Simulation summary

r²SCAN run on coincidence interface of Ru(0001) with O-terminated α-quartz SiO2(0001), matched at 13:4 surface cells, rotated by 13.9°, SiO2 strained by -0.9% and -0.9% (remark: an idealized interface) finished: smallest cross-interface Ru-O distance = 1.97 Å, smallest cross-interface Ru-Si distance = 2.73 Å
r²SCAN run on Ru2Si (Pnma, #62), Cl-for-Ru substitution, Ru (4c), 1NN: Si, 2.45 Å (remark: not checked against measurements) finished: E_f − E_f,min for Cl sites, Ru-rich limit bounded by zero native defect formation energy = 0.88 eV, E_f − E_f,min for Cl sites, Si-rich limit bounded by zero native defect formation energy = 0.00 eV, ΔEf relative to the most stable Cl site (midpoint chemical potentials) = 0.00 eV
rev-vdW-DF2 run on Al(iPr-amd) adsorbed on Al-terminated θ-CuAl2(001), iPr-amd: N,N'-diisopropylacetamidinate finished: shortest Al–Cu bond length between adsorbate and surface = 2.57 Å, shortest adsorbate-surface Al-Al bond length = 2.68 Å, shortest C–Al bond length between adsorbate and surface = 2.22 Å, shortest N–Al bond length between adsorbate and surface = 1.92 Å, maximum C-C bond length within the adsorbate = 1.53 Å, length of the longest Al-N bond within the adsorbed species = 2.06 Å
PBEsol run on tetragonal (P42/nmc) Hf0.5Zr0.5O2 with Al on 6.25% of the cation sites and compensating vacancies on 1.56% of the O sites, clamped to the polar phase's (111) plane at -1% biaxial strain, in its own lowest orientation, one quasi-random Hf15Zr15Al2O63 cell (remark: not checked against measurements; the tetragonal cell is distorted, and is tetragonal only on average) finished: pseudocubic lattice parameter, shortest axis = 5.045 Å, intermediate axis length of the pseudocubic unit cell = 5.068 Å, longest pseudocubic axis = 5.175 Å